Computed values

Calculations on Na$_3$Ca$_4$(N$_3$)$_3$F$_8$(31$\bar{1}$) surface (C2/m) with r2SCAN meta-GGA yield a surface formation energy of 0.35 J/m2.
With HSE06 with spin-orbit coupling where it matters, averaged at 300 K, over all directions, we obtain for ZrNbWO$_6$(AsO$_4$) (P4$_2$) (carriers: holes) an average hole effective mass (HSE06) of 0.60 m_e.
With r2SCAN meta-GGA, we obtain for Sn$_2$Ta$_2$O$_7$ (P2$_1$) a crystallographic density D$_x$ of 7.70 g/cm3, a signed distance to the hull of all other phases (positive above) of 98 meV per atom and an atomization energy per atom of 6.25 eV per atom. Experiment gives Sn2Ta2O7 (sukulaite, Fd-3m) a density of 8.33 g/cm³ (synthetic).
Calculations on LiYVWO6 (P42/n) with r²SCAN+U yield a calculated energy of the absorption threshold above the fundamental gap of 0.17 eV, a birefringence at 589 nm of 0.232 and a real refractive index (589 nm) of 2.66.